Crystal	System	Functional	Remark	Result
amorphous In-Ga oxide (In:Ga = 1:2)	O atom (neighbours Ga at 1.87 Å (which has 4 O), Ga at 1.88 Å (4 O), Ga at 1.97 Å (4 O)), defect-free, quenched sample 8, 1 eV broadening, energy scale calibrated to ZnO's measured peak	LAK with a full core hole on r2SCAN geometries	not checked against measurements; a learned potential made the glass	peak cross-section of the O K-edge absorption (1st of 2 peaks) 1.65 Mb; peak cross-section of the O K-edge absorption (2nd of 2 peaks) 0.39 Mb
amorphous phase of In-Ga-Zn-O with 2:1:3 cation stoichiometry	O atom (bonded to 1 In, 2 Ga and 1 Zn; 3.78 Å from the defect) at interstitial H (charge -1; as a hydroxyl; nearest metals Zn at 2.5 Å, Zn at 2.6 Å, Zn at 2.6 Å, Ga at 2.7 Å and In at 2.7 Å)	LAK on r2SCAN geometries	such values missed their lab check; a learned potential made the glass; it may ionize in a larger cell; metals trap two of the electrons, and in HSE06 such forms are almost never as stable as charge +1; the sign means little, as η is near 1	quadrupole coupling C_Q of ¹⁷O -1.52 MHz
borosilicate glass B-O scission by HF (aqueous, cluster model B(OH)2-OSi(OH)3)	1 extra explicit H2O, 1 M etchant, associative mechanism	DLPNO-CCSD(T)/CBS//B3LYP-D4 plus ωB97M-V/SMD solvation	this method missed its lab check	Gibbs energy of the reactant complex relative to the separated reactants (25 °C) 22.2 kJ/mol; Gibbs energy of the first transition state relative to the separated reactants (B-F forms and H transfer, 25 °C) 64.5 kJ/mol; Gibbs energy of the first intermediate relative to the separated reactants (adduct, 25 °C) 61.1 kJ/mol; Gibbs energy of the second transition state relative to the separated reactants (H transfer, 25 °C) 75.0 kJ/mol; Gibbs energy of the second intermediate relative to the separated reactants (adduct, 25 °C) 19.1 kJ/mol; Gibbs energy of the third transition state relative to the separated reactants (2 H transfers, 25 °C) 59.8 kJ/mol
amorphous In-Ga-Zn oxide (In:Ga:Zn = 1:2:1)	Zn atom (bonded to 4 O; 2.31 Å from the defect) at an O vacancy (charge +2; the missing O was bonded to 1 In, 1 Ga and 1 Zn; nearest metals In at 2.1 Å, Zn at 2.3 Å, Ga at 2.6 Å, Ga at 3.7 Å and Ga at 3.9 Å)	DFT-r2SCAN	such values missed their lab check; a learned potential made the glass; the sign means little, as η is near 1	quadrupole coupling C_Q of ⁶⁷Zn -36.7 MHz; field-gradient asymmetry η 0.98